[HSE06 on r2SCAN geometries] gallium zinc oxide (amorphous, 1 Ga per 5 Zn), Zn atom (bonded to 4 O; 2.42 Å from the defect) at interstitial H (charge -1; as a hydroxyl; nearest metals Zn at 2.4 Å, Ga at 2.4 Å, Zn at 2.5 Å, Zn at 2.7 Å and Zn at 2.7 Å) (remark: such values missed their lab check; a learned potential made the glass; metals trap two of the electrons, and in HSE06 such forms are almost never as stable as charge +1; includes a lasting rearrangement of the glass): QCC C_Q for Zn-67 = 11.8 MHz
[LAK on r2SCAN geometries] amorphous Ga-Zn oxide (Ga:Zn = 1:1), Zn atom (with a share of the trapped electrons; neighbours O at 1.85 and 2.36 Å; nearest metal Ga at 2.39 Å; 1.89 Å from the defect) at an O vacancy (charge 0; the missing O was bonded to 2 Ga and 1 Zn; nearest metals Ga at 1.7 Å, Zn at 1.9 Å, Ga at 2.9 Å, Ga at 3.0 Å and Ga at 3.6 Å) (remark: such values missed their lab check; a learned potential made the glass; includes a lasting rearrangement of the glass): QCC C_Q for Zn-67 = -53.3 MHz, asymmetry η_Q of the quadrupole coupling tensor = 0.36
[r2SCAN with semicore states] gallium zinc oxide (amorphous, 1 Ga per 2 Zn), Zn atom (bonded to 4 O at 1.91 to 2.10 Å), defect-free, quenched sample 6 (remark: such values missed their lab check; a learned potential made the glass): QCC C_Q for Zn-67 = 19.4 MHz
[LAK on r2SCAN geometries] indium zinc oxide (amorphous, 1 In per 3 Zn), Zn atom (bonded to 4 O; 3.37 Å from the defect) at two interstitial H from a split H2 (charge 0; as one H on metal and a hydroxyl; the metals nearest to either H are Zn at 1.6 Å, Zn at 1.7 Å, Zn at 2.5 Å, Zn at 2.5 Å and In at 2.7 Å) (remark: such values missed their lab check; a learned potential made the glass; includes a lasting rearrangement of the glass): QCC C_Q for Zn-67 = 18.3 MHz
[LAK on r2SCAN geometries] indium zinc oxide (amorphous, 1 In per 5 Zn), Zn atom (bonded to 4 O; 3.74 Å from the defect) at interstitial H (charge +1; as a hydroxyl; nearest metals Zn at 2.3 Å, Zn at 2.4 Å, Zn at 2.5 Å, Zn at 2.6 Å and Zn at 3.1 Å) (remark: such values missed their lab check; a learned potential made the glass): QCC C_Q for Zn-67 = 15.8 MHz
[LAK on r2SCAN geometries] amorphous In-Zn oxide (In:Zn = 1:2), Zn atom (bonded to 4 O; 3.78 Å from the defect) at an O vacancy (charge 0; the missing O was bonded to 2 In and 2 Zn; nearest metals In at 1.7 Å, Zn at 2.1 Å, Zn at 2.4 Å, In at 2.6 Å and Zn at 3.2 Å) (remark: such values missed their lab check; a learned potential made the glass; it may ionize in a larger cell; the sign means little, as η is near 1): QCC C_Q for Zn-67 = 12.0 MHz
[LAK on r2SCAN geometries] a-In–Ga–Zn–O with cation ratio In:Ga:Zn = 2:1:3, Zn atom (bonded to 5 O at 1.95 to 2.18 Å), defect-free, quenched sample 5 (remark: such values missed their lab check; a learned potential made the glass): QCC C_Q for Zn-67 = -27.4 MHz